{"formula": "Cu₄MoNbTi₆", "sg": "Pmmm", "case": "SL with (m, n) = (1, 1)", "xc": "PBEsol", "N(E) within ~0.4 eV of EF [states/eV per atom]": 1.187}
{"formula": "CuPtAl3", "sg": "P2/c", "case": "2 + 2 superlattice", "xc": "HISS", "remark": "doubtful: the k-mesh, or the interpolation on it, may be too coarse", "N(E) within ~0.4 eV of EF [states/eV per atom]": 0.128}
{"formula": "AuGeHfSi", "sg": "P4/nmm", "xc": "LDA", "N(E) within ~0.4 eV of EF [states/eV per atom]": 0.418}
{"formula": "AlCd₂HfPd₄", "sg": "P4/mmm", "case": "SL with (m, n) = (1, 1)", "xc": "optB86b-vdW", "N(E) within ~0.4 eV of EF [states/eV per atom]": 0.463}
{"formula": "TaW₃", "sg": "Fm3̄m", "xc": "AM05", "N(E) within ~0.4 eV of EF [states/eV per atom]": 0.408}
{"formula": "AlGaHf₂In₂Ti₂", "sg": "Pmm2", "case": "SL with (m, n) = (2, 2)", "xc": "r²SCAN", "N(E) within ~0.4 eV of EF [states/eV per atom]": 0.676}
{"formula": "Cu₄GdSc", "sg": "Pmna", "case": "SL with (m, n) = (2, 2)", "xc": "HSE06", "N(E) within ~0.4 eV of EF [states/eV per atom]": 0.551, "spin polarisation near the Fermi level [%]": 4.00, "maximum local spin moment [Bohr magnetons]": 7.190}
{"formula": "TaN", "sg": "P-62m", "xc": "LDA (VWN)", "N(E) within ~0.4 eV of EF [states/eV per atom]": 0.123}
{"formula": "Ti2MoCu", "sg": "P4/mmm", "xc": "BEEF-vdW", "N(E) within ~0.4 eV of EF [states/eV per atom]": 1.004}
{"formula": "SrCaIr2O6", "sg": "Amm2", "case": "1 + 1 superlattice", "xc": "r²SCAN", "N(E) within ~0.4 eV of EF [states/eV per atom]": 0.471}
{"formula": "NbSeS", "sg": "R3m", "case": "1 + 1 superlattice", "xc": "LDA", "N(E) within ~0.4 eV of EF [states/eV per atom]": 0.710}
{"formula": "Ir2SnGe", "sg": "Pmma", "case": "1 + 1 superlattice", "xc": "SOGGA", "N(E) within ~0.4 eV of EF [states/eV per atom]": 0.402}
{"formula": "MoRuSi", "sg": "Pnma", "xc": "SOGGA", "N(E) within ~0.4 eV of EF [states/eV per atom]": 0.829}
{"formula": "CoFeSi", "sg": "Pnma", "xc": "r²SCAN", "remark": "doubtful: it relaxed to a cell whose proportions differ from the given one's by over 8%", "N(E) within ~0.4 eV of EF [states/eV per atom]": 0.417, "spin polarisation near the Fermi level [%]": -47.18, "maximum local spin moment [Bohr magnetons]": 2.683}
{"formula": "HfSb₂", "sg": "P4/nmm", "xc": "vdW-DF", "N(E) within ~0.4 eV of EF [states/eV per atom]": 0.376}
{"formula": "CoFe₆MnNi₂Pd₂", "sg": "Pm", "case": "SL with (m, n) = (2, 2)", "xc": "PBEsol", "remark": "doubtful", "N(E) within ~0.4 eV of EF [states/eV per atom]": 0.990, "spin polarisation near the Fermi level [%]": -22.38, "maximum local spin moment [Bohr magnetons]": 2.720}
{"formula": "LaP₄Sc₃", "sg": "Cmmm", "xc": "r²SCAN", "N(E) within ~0.4 eV of EF [states/eV per atom]": 0.113}
{"formula": "InPtTi", "sg": "P6₃/mmc", "xc": "LDA", "N(E) within ~0.4 eV of EF [states/eV per atom]": 0.766}
{"formula": "cubic perovskite NbO₃Sr", "xc": "TPSS", "N(E) within ~0.4 eV of EF [states/eV per atom]": 0.242}
{"formula": "AlGa₃Sr", "sg": "I4mm", "xc": "r²SCAN", "N(E) within ~0.4 eV of EF [states/eV per atom]": 0.219}
{"formula": "LuScSe₄", "sg": "P4/nmm", "case": "SL with (m, n) = (4, 4)", "xc": "r²SCAN", "N(E) within ~0.4 eV of EF [states/eV per atom]": 0.150}
{"formula": "Rh₃Sb", "sg": "Pm3̄m", "xc": "r²SCAN+rVV10", "remark": "doubtful: the average over energy may be far from the value at the Fermi level itself, and can even change the other way", "N(E) within ~0.4 eV of EF [states/eV per atom]": 0.641}
{"formula": "Mg2LiY", "sg": "P4/mmm", "case": "4 + 4 superlattice", "xc": "PBEsol", "N(E) within ~0.4 eV of EF [states/eV per atom]": 0.741}
{"formula": "C₃Hf₄N₃Y₂", "sg": "P2/c", "case": "SL with (m, n) = (2, 2)", "xc": "HSE06", "N(E) within ~0.4 eV of EF [states/eV per atom]": 0.113}